formula, space group, functional, result
La3As2Te, P-3m1, r²SCAN, bulk modulus B0 65 GPa
CoAl2Si2, C2/m, "r2SCAN, with independent particles", extinction coefficient k of the film at 193 nm 2.88; film n at 193 nm 1.20; absorber thickness for OD = 3 at λ = 193 nm 38 nm
dititanium carbide, Fd-3m, r²SCAN, rigidity modulus 81 GPa; Young's modulus E 206 GPa
octalithium silicate, P63cm, HSE, E_form -2.23 eV/atom
TbFeO3, Pnma, r2SCAN+U, rigidity modulus 91 GPa; Young's modulus E 237 GPa
Nb2Ni5, Ibam, LDA, spin-fluctuation repulsion μs 0.23
AgCrSnSe2S2, Imm2, r²SCAN, E_form -0.60 eV/atom
D022 niobium trialuminide, -, r²SCAN, mean atomic volume 15.7 Å^3/atom